Computed values

With PW91, we obtain for HfTi₂Nb₃CN₅ (No. 8) (remark: doubtful: it includes the strain energy of another functional's geometry) an energy of mixing from HfTi2Nb3N6 and HfTi2Nb3C6 in the C2/m structure of -28.75 meV/atom.